First-principles data

Q: What does r²SCAN give for LaOs2B2 (Fddd)?
A: The B0 is 198 GPa.

Q: What does PBEsol give for Na3SbS3 (sodium thioantimonate(III)) (R3m)?
A: The theoretical density is 2.65 g/cm3.

Q: What does r²SCAN give for KBr3 (potassium tribromide) (P4/mmm)?
A: The theoretical density is 2.99 g/cm3, the E_compound − E_competing phases is 47 meV per atom and the cohesive energy is 2.20 eV atom⁻¹.

Task: estimate the r2SCAN+U result for TiTcO4 (I4_1md).
Answer: theoretical density 5.38 g/cm3 and E_compound − E_competing phases 8 meV per atom

Q: What does r2SCAN+rVV10 give for FeAlCl6 (R3)?
A: The net magnetization is 0.0 Bohr magnetons per atom.

Q: What does r2SCAN+rVV10 give for BiSnBr2 (P-3m1)?
A: The atomic volume is 35 Å^3/atom.

When MgBr2 (P-3m1) is measured, the band gap is 8.2 eV.
Q: What does HSE06 give for MgBr2 (magnesium bromide) (P-3m1)?
A: The calculated band gap is 5.6 eV.

Experiment gives FeCl3 (R-3) an ordered moment of 4.3 μB (for Fe, 4.2 K).
Q: What does r²SCAN give for FeCl3 (iron(III) chloride) (Cm)?
A: The maximum magnetic moment on an individual atom is 3.79 μ_B, the μ_0M_s is 0.00 T and the E(lowest non-FM order) − E(FM) is -7 meV per magnetic atom.

Q: What does PBE give for Tb6Ni7Ga5 (Cm)?
A: The atomic volume is 18 Å^3/atom.

Task: estimate the PBE result for CuS2 (copper disulfide) (P-42_1m).
Answer: net magnetization 0.0 Bohr magnetons per atom

Task: estimate the r²SCAN result for TaIr5BeP (P4/mmm).
Answer: theoretical density 18.51 g/cm3, E_compound − E_competing phases 78 meV per atom, cohesive energy 6.95 eV atom⁻¹ and DOS(EF) 0.34 per eV per atom

Experiment gives FeAsSe (arsenopyrite type, P21/c) a density of 7.24 g/cm³ (298 K, X-ray density).
Q: What does r²SCAN give for FeAsSe (P21/c) (no spin)?
A: The theoretical density is 7.40 g/cm3 and the cohesive energy is 3.56 eV atom⁻¹.